Calculations on a pair made of As at the Si position and O at the C position (AsSi–OC) in 4H-SiC (P63mc) (lowest-energy configuration for each charge state) with DD-r2SCAN (remark: not checked against measurements) yield a lowest principal elastic dipole moment at charge +2 and E_F = E_v (positive sign: defect expands the lattice) of -6.4 eV, a middle of the three eigenvalues of the elastic dipole P, charge state q = +2, Fermi level pinned at the VBM, P > 0 for expansion of 3.0 eV and a largest elastic dipole eigenvalue at charge +2, Fermi energy at the valence-band maximum (positive if the lattice expands) of 17.3 eV.
With DD-r2SCAN, we obtain for Ti on Hf's site next to a vacancy of Hf in HfO2 (Pca21) (in its lowest form at each charge) (remark: not checked against measurements) a lowest principal elastic dipole moment at charge -2 and E_F = E_v (positive sign: defect expands the lattice) of -7.4 eV, a middle of the three eigenvalues of the elastic dipole P, charge state q = -2, Fermi level pinned at the VBM, P > 0 for expansion of 4.9 eV and a largest elastic dipole eigenvalue at charge -2, Fermi energy at the valence-band maximum (positive if the lattice expands) of 14.2 eV.
With GGA-PBEsol, we obtain for interstitial B in diamond cubic Si (Fd-3m) (in the lowest form on its migration path) (remark: the same calculation in r2SCAN missed its lab check) a lowest principal elastic dipole moment at charge -1 and E_F = E_v (positive sign: defect expands the lattice) of -7.4 eV, a middle of the three eigenvalues of the elastic dipole P, charge state q = -1, Fermi level pinned at the VBM, P > 0 for expansion of -6.9 eV and a largest elastic dipole eigenvalue at charge -1, Fermi energy at the valence-band maximum (positive if the lattice expands) of 12.3 eV.
With GGA-PBEsol, we obtain for Ge at an interstitial site (Ge_i) in beta-Ga2O3 (minimum-energy geometry along the jump path) (remark: a rival form or path lies close; not checked against measurements) a lowest principal elastic dipole moment at charge +2 and E_F = E_v (positive sign: defect expands the lattice) of 18.7 eV, a middle of the three eigenvalues of the elastic dipole P, charge state q = +2, Fermi level pinned at the VBM, P > 0 for expansion of 19.0 eV and a largest elastic dipole eigenvalue at charge +2, Fermi energy at the valence-band maximum (positive if the lattice expands) of 22.2 eV.
Calculations on Si on Zr's site next to interstitial F in monoclinic ZrO2 (P21/c) (in its lowest form at each charge) with r2SCAN meta-GGA (remark: not checked against measurements) yield a lowest principal elastic dipole moment at charge -1 and E_F = E_v (positive sign: defect expands the lattice) of 13.3 eV, a middle of the three eigenvalues of the elastic dipole P, charge state q = -1, Fermi level pinned at the VBM, P > 0 for expansion of 19.9 eV and a largest elastic dipole eigenvalue at charge -1, Fermi energy at the valence-band maximum (positive if the lattice expands) of 20.2 eV.
With DD-r2SCAN, we obtain for a pair made of Mg at the Zn position and the O self-interstitial (Mg_Zn–O_i) in InGaZnO4 (P2/m) (ordered cation arrangement, most stable geometry at each charge q) (remark: the pair may not be bound; not checked against measurements) a minimum principal component of the elastic dipole tensor for q = 0 (positive = expansive) of 6.0 eV, a P_2 (q = 0), elastic dipole tensor eigenvalue with P_1 ≤ P_2 ≤ P_3 (positive for expansion) of 10.2 eV and a maximum eigenvalue of the elastic dipole tensor P_ij for q = 0 (positive = expansive) of 13.6 eV.
With r2SCAN meta-GGA, we obtain for Ge at an interstitial site (Ge_i) in corundum (Al2O3) (minimum-energy geometry along the jump path) (remark: a rival form or path lies close; not checked against measurements) a lowest principal elastic dipole moment at charge +4 and E_F = E_v (positive sign: defect expands the lattice) of 9.2 eV, a middle of the three eigenvalues of the elastic dipole P, charge state q = +4, Fermi level pinned at the VBM, P > 0 for expansion of 10.9 eV and a largest elastic dipole eigenvalue at charge +4, Fermi energy at the valence-band maximum (positive if the lattice expands) of 62.1 eV.
Calculations on a pair made of Mg at the Al position and O at the N position (MgAl–ON) in wurtzite AlN (P63mc) (lowest-energy configuration for each charge state) with DD-r2SCAN (remark: not checked against measurements) yield a minimum principal component of the elastic dipole tensor for q = 0 (positive = expansive) of 2.7 eV, a P_2 (q = 0), elastic dipole tensor eigenvalue with P_1 ≤ P_2 ≤ P_3 (positive for expansion) of 4.5 eV and a maximum eigenvalue of the elastic dipole tensor P_ij for q = 0 (positive = expansive) of 5.4 eV.
With DD-r2SCAN, we obtain for a pair made of a substitutional B dopant and a substitutional N dopant (BC–NC) in diamond (C) (lowest-energy configuration for each charge state) a minimum principal component of the elastic dipole tensor for q = 0 (positive = expansive) of 2.8 eV, a P_2 (q = 0), elastic dipole tensor eigenvalue with P_1 ≤ P_2 ≤ P_3 (positive for expansion) of 3.4 eV and a maximum eigenvalue of the elastic dipole tensor P_ij for q = 0 (positive = expansive) of 3.4 eV.
With HSE06 hybrid DFT, we obtain for a pair made of N at the O position and an O-site vacancy (NO–VO) in tetragonal GeO2 (minimum-energy geometry along the jump path) (remark: a rival form or path lies close; not checked against measurements) a lowest principal elastic dipole moment at charge +1 and E_F = E_v (positive sign: defect expands the lattice) of 0.2 eV, a middle of the three eigenvalues of the elastic dipole P, charge state q = +1, Fermi level pinned at the VBM, P > 0 for expansion of 7.1 eV and a largest elastic dipole eigenvalue at charge +1, Fermi energy at the valence-band maximum (positive if the lattice expands) of 11.0 eV.
Calculations on Na at the In position (NaIn) in zinc blende InP (lowest-energy configuration for each charge state) with HSE06 hybrid DFT yield a lowest principal elastic dipole moment at charge -1 and E_F = E_v (positive sign: defect expands the lattice) of 1.4 eV, a middle of the three eigenvalues of the elastic dipole P, charge state q = -1, Fermi level pinned at the VBM, P > 0 for expansion of 4.4 eV and a largest elastic dipole eigenvalue at charge -1, Fermi energy at the valence-band maximum (positive if the lattice expands) of 4.4 eV.
Calculations on the O self-interstitial (O_i) in α-quartz SiO2 (lowest-energy configuration for each charge state) with r2SCAN meta-GGA (remark: not checked against measurements) yield a lowest principal elastic dipole moment at charge -2 and E_F = E_v (positive sign: defect expands the lattice) of -0.3 eV, a middle of the three eigenvalues of the elastic dipole P, charge state q = -2, Fermi level pinned at the VBM, P > 0 for expansion of 8.5 eV and a largest elastic dipole eigenvalue at charge -2, Fermi energy at the valence-band maximum (positive if the lattice expands) of 10.0 eV.
Calculations on a pair made of B at the Ga position and B at the Ga position (BGa–BGa) in alpha-GaN (lowest-energy configuration for each charge state) with HSE06 hybrid DFT (remark: not checked against measurements) yield a lowest principal elastic dipole moment at charge +1 and E_F = E_v (positive sign: defect expands the lattice) of -30.3 eV, a middle of the three eigenvalues of the elastic dipole P, charge state q = +1, Fermi level pinned at the VBM, P > 0 for expansion of -26.8 eV and a largest elastic dipole eigenvalue at charge +1, Fermi energy at the valence-band maximum (positive if the lattice expands) of -13.6 eV.
With HSE06 hybrid DFT, we obtain for interstitial Cl in bixbyite In2O3 (Ia-3) (in the lowest form on its migration path) (remark: a rival form or path lies close; not checked against measurements) a lowest principal elastic dipole moment at charge +1 and E_F = E_v (positive sign: defect expands the lattice) of 15.4 eV, a middle of the three eigenvalues of the elastic dipole P, charge state q = +1, Fermi level pinned at the VBM, P > 0 for expansion of 21.3 eV and a largest elastic dipole eigenvalue at charge +1, Fermi energy at the valence-band maximum (positive if the lattice expands) of 29.4 eV.
Calculations on a Zn-site vacancy (VZn) in wurtzite ZnO (lowest-energy configuration for each charge state) with HSEsol (remark: not checked against measurements) yield a minimum principal component of the elastic dipole tensor for q = 0 (positive = expansive) of 2.4 eV, a P_2 (q = 0), elastic dipole tensor eigenvalue with P_1 ≤ P_2 ≤ P_3 (positive for expansion) of 3.4 eV and a maximum eigenvalue of the elastic dipole tensor P_ij for q = 0 (positive = expansive) of 3.4 eV.
With RPBE, we obtain for the W–vacancy pair (WTa–VTa) in bcc Ta (minimum-energy geometry along the jump path) (remark: the same calculation in PBEsol missed its lab check) an algebraically smallest eigenvalue of P_ij, the elastic dipole tensor (positive if the crystal expands) of -13.0 eV, a P_2, elastic dipole tensor eigenvalue with P_1 ≤ P_2 ≤ P_3 (positive for expansion) of -12.2 eV and a largest eigenvalue of the defect force-dipole tensor (positive when the defect expands the lattice) of -12.2 eV.
With r2SCAN meta-GGA, we obtain for a pair made of Ti at the Hf position and H at an interstitial site (Ti_Hf–H_i) in ordered Hf0.5Zr0.5O2 (Pc) (chemically ordered alloy, most stable configuration at every charge state) (remark: not checked against measurements) a lowest principal elastic dipole moment at charge +1 and E_F = E_v (positive sign: defect expands the lattice) of -7.9 eV, a middle of the three eigenvalues of the elastic dipole P, charge state q = +1, Fermi level pinned at the VBM, P > 0 for expansion of -4.3 eV and a largest elastic dipole eigenvalue at charge +1, Fermi energy at the valence-band maximum (positive if the lattice expands) of -1.5 eV.